DFT results

Formula; Symmetry; System; Method; Result
Hf6Ta3Sn4C6; P63/mmc; -; r²SCAN; "density 12.05 g/cm³; energy above competing phases 42 meV/atom; cohesive energy 7.10 eV/atom; states at Fermi level 0.29 per eV per atom"
Ga4AlN5; I-4m2; -; the study of doping limits (r2SCAN, against HSE06's band edges); "p-type doping limit above the valence-band top 0.23 eV; n-type doping limit below the conduction-band bottom -1.21 eV"
tetragonal ThCoGeN; P4/nmm; -; r²SCAN; "shear modulus 50 GPa; Young's modulus 129 GPa"
orthorhombic SrCdHf2O6; Pmc21; -; r²SCAN; "density 8.32 g/cm³; energy above competing phases 26 meV/atom; cohesive energy 6.45 eV/atom"
tetragonal YMg3(AsO4)(SO4)3; P-4m2; (210)-oriented surface; r²SCAN; surface energy 0.6 J/m2
KNaAg4V2O8; P-1; -; r2SCAN+rVV10; "density 5.00 g/cm³; energy above competing phases 40 meV/atom; cohesive energy 4.57 eV/atom"
orthorhombic Zr3NbMoMnGe3; Immm; -; r²SCAN; "density 7.57 g/cm³; energy above competing phases 33 meV/atom; cohesive energy 5.57 eV/atom; states at Fermi level 0.35 per eV per atom"
Cd14O(BO3)8; P1; -; r²SCAN; "shear modulus 35 GPa; Young's modulus 93 GPa"